DD-RSH-CAM gives iron on the molybdenum site in 3R-MoS2 a nearest-neighbor Fe-S distance (charge state 0) of 2.42 Å, a distance of the Fe atom from the lattice site, charge 0 of 0.01 Å, a nearest-neighbor Fe-S distance (charge state -1) of 2.42 Å, a distance of the Fe atom from the lattice site, charge -1 of 0.06 Å, a nearest-neighbor Fe-S distance (charge state -2) of 2.41 Å and a distance of the Fe atom from the lattice site, charge -2 of 0.02 Å.